Computed values

When a surface Hf atom (bonded to 4 O, and to 2 Cl of the adsorbate; 0.8 Å below the adsorbate-free surface's top heavy atom) beside intact adsorbed HfCl4 on bare monoclinic-phase HfO2 (001) substrate (coverage = 0.95/nm2) is calculated with PBEsol ΔSCF on r2SCAN+rVV10 geometries (remark: its lab check passed, but had no case like this; the surface is metastable, as it has a lower form; partly dissociated, with a bond stretched by over 18%; a bond of the surface opens; less sure for a transition metal in a compound), the core-level Hf 4f7/2 binding-energy shift (relative to the substrate's own line) is 0.28 eV.